tetragonal AlTaNb$_2$ (P4/mmm, tetragonal)
functional: PET-OMat-S (machine-learned potential)
remark: without LO-TO splitting
top optical phonon: 286 cm-1

Co5Si (Cmmm), spins ferromagnetic
functional: DFT-r2SCAN
density of states within about 0.4 eV of the Fermi level: 0.866 states/eV per atom
spin polarisation near the Fermi level: -62.99 %
largest spin moment on one atom: 1.724 μB